First-principles data

## amorphous InGaZnO_x (In/Ga/Zn molar ratio 3/2/1), H on metal at an O vacancy holding two H (charge +2)
DFT (r2SCAN) results
remark: such values missed their lab check, which had only other elements; a learned potential made the glass
site-averaged ²H NMR quadrupolar coupling magnitude C_Q (8 sites): 0.064 MHz
²H nuclear quadrupole coupling constant C_Q (absolute value, minimum over 8 sites): 0.020 MHz
²H nuclear quadrupole coupling constant C_Q (absolute value, maximum over 8 sites): 0.090 MHz
²H NQCC (C_Q) magnitude scatter (1σ, N = 8 sites): 0.020 MHz

## amorphous InGaZnO_x (In/Ga/Zn molar ratio 1/2/1), H on metal at an O vacancy holding two H (charge 0)
HSE06 on r2SCAN geometries results
remark: such values missed their lab check, which had only other elements; a learned potential made the glass; some sites include a lasting rearrangement of the glass
site-averaged ²H NMR quadrupolar coupling magnitude C_Q (16 sites): 0.069 MHz
²H nuclear quadrupole coupling constant C_Q (absolute value, minimum over 16 sites): 0.041 MHz
²H nuclear quadrupole coupling constant C_Q (absolute value, maximum over 16 sites): 0.102 MHz
²H NQCC (C_Q) magnitude scatter (1σ, N = 16 sites): 0.018 MHz
mean magnitude of the nuclear quadrupole coupling constant C_Q of ²H over the 6 sites bonded to 1 Ga and 1 Zn: 0.079 MHz
mean magnitude of the nuclear quadrupole coupling constant C_Q of ²H over the 3 sites bonded to 1 In and 1 Ga: 0.062 MHz

## amorphous InGaZnO_x (In/Ga/Zn molar ratio 1/1/2), H on metal at an O vacancy holding one H (charge +1)
DFT (r2SCAN) results
remark: such values missed their lab check, which had only other elements; a learned potential made the glass; some sites include a lasting rearrangement of the glass
mean abs(C_Q) of ²H over 4 sites coordinated by 2 Zn: 0.049 MHz

## amorphous InGaZnO_x (In/Ga/Zn molar ratio 5/1/6), H on metal at an O vacancy holding one H (charge +1)
LAK on r2SCAN geometries results
remark: such values missed their lab check, which had only other elements; a learned potential made the glass; some sites include a lasting rearrangement of the glass
mean magnitude of the nuclear quadrupole coupling constant C_Q of ²H over the 6 sites bonded to 1 In and 1 Zn: 0.049 MHz

## amorphous ternary oxide containing gallium and zinc in a mole ratio of 1 to 1, hydroxyl's H at interstitial H (charge -1; with two electrons trapped on metals)
DFT (r2SCAN) results
remark: such values missed their lab check, which had only other elements; a learned potential made the glass; some sites may ionize in a larger cell; most sites include a lasting rearrangement of the glass
mean magnitude of the nuclear quadrupole coupling constant C_Q of ²H over the 6 sites whose O is bonded to 2 Zn: 0.264 MHz
mean magnitude of the nuclear quadrupole coupling constant C_Q of ²H over the 6 sites whose O is bonded to 3 Zn: 0.206 MHz

## amorphous InGaZnO4 (cooled at 3 K/ps), hydroxyl's H at interstitial H (charge -1; with two electrons trapped on metals)
HSE06 on r2SCAN geometries results
remark: such values missed their lab check, which had only other elements; a learned potential made the glass; some sites may ionize in a larger cell; some sites aren't minima in HSE06; most sites include a lasting rearrangement of the glass; most sites are probably less stable than at charge +1
absolute ²H quadrupole coupling constant C_Q, averaged over the 4 sites where the attached O is coordinated by 1 In and 1 Zn: 0.278 MHz

## amorphous InGaZnO_x (In/Ga/Zn molar ratio 3/1/1), H on metal at interstitial H (charge -1)
HSE06 on r2SCAN geometries results
remark: such values missed their lab check, which had only other elements; a learned potential made the glass; some sites aren't minima in HSE06; some sites include a lasting rearrangement of the glass; most sites probably have a lower form
mean magnitude of the nuclear quadrupole coupling constant C_Q of ²H over the 8 sites bonded to 1 In and 1 Zn: 0.059 MHz

## amorphous InGaZnO_x (In/Ga/Zn molar ratio 1/3/6), hydroxyl's H at an O vacancy holding two H (charge +2)
LAK on r2SCAN geometries results
remark: such values missed their lab check, which had only other elements; a learned potential made the glass; some sites aren't minima in HSE06; some sites include a lasting rearrangement of the glass
site-averaged ²H NMR quadrupolar coupling magnitude C_Q (8 sites): 0.236 MHz
²H nuclear quadrupole coupling constant C_Q (absolute value, minimum over 8 sites): 0.181 MHz
²H nuclear quadrupole coupling constant C_Q (absolute value, maximum over 8 sites): 0.286 MHz
²H NQCC (C_Q) magnitude scatter (1σ, N = 8 sites): 0.032 MHz